Calculated properties

NaTlO2 (P63/mmc), neutral sodium vacancy defect, 32-site supercell, all Δμ = 0 relative to the elemental phases / DFT (r2SCAN) / E_form 4.3 eV
AgC4NH3I (P-1), neutral carbon vacancy defect (site 4 of 4), 60-site supercell, all Δμ = 0 relative to the elemental phases / r2SCAN+rVV10 (remark: doubtful: it includes the strain energy of another functional's geometry) / E_form 3.4 eV
LaYBC2 (I4mm), neutral lanthanum vacancy defect, 25-site supercell, all Δμ = 0 relative to the elemental phases / hybrid DFT (HSE06) (remark: doubtful: it includes the strain energy of another functional's geometry) / E_form 3.2 eV
BaIrNiAs2 (I-4m2), neutral barium vacancy defect, 25-site supercell, all Δμ = 0 relative to the elemental phases / MACE-MPA-0 (machine-learned potential) / E_form 2.3 eV
GaAl6P2As5 (Imm2), neutral As vacancy (site 1 of 5), 28-atom cell, from the pure elements / DFT-PBEsol / E_form 3.5 eV
HfAlC2 (P4/mmm), neutral Al-on-Hf antisite, 32-atom cell, from the pure elements / MS-PBEl (remark: doubtful: it includes the strain energy of another functional's geometry) / E_form 2.6 eV
WPt6Zn (P4/mmm), neutral platinum antisite on the zinc site, 32-site supercell, all Δμ = 0 relative to the elemental phases / PET-MAD-S 1.6 (machine-learned potential) / E_form 1.6 eV
famatinite-type InGa3N4, neutral gallium antisite on the indium site, 32-site supercell, all Δμ = 0 relative to the elemental phases / DFT-PBEsol / E_form -1.1 eV
Ta2TiSi3C6 (P3m1), neutral Ti-on-Ta antisite (site 1 of 2), 36-atom cell, from the pure elements / SG4 (remark: doubtful: it includes the strain energy of another functional's geometry) / E_form -0.5 eV
Ta2Te2Se, neutral Te vacancy (site 1 of 2) in a sheet, 30-atom cell, from the pure elements / MACE-MPA-0 (machine-learned potential) / E_form 2.6 eV
WSe2 (P-6m2), neutral tungsten vacancy defect (site 3 of 3), supercell size: 36 atoms, chemical potential limit: Se-rich / optB88-vdW (remark: doubtful: it includes the strain energy of another functional's geometry) / E_form 2.8 eV
In4Al4P3As5 (Cm), neutral arsenic antisite on the phosphorus site (next to 3 Al and 1 In), 32-site supercell, all Δμ = 0 relative to the elemental phases / vdW-DF2 (remark: doubtful: it includes the strain energy of another functional's geometry) / E_form 0.5 eV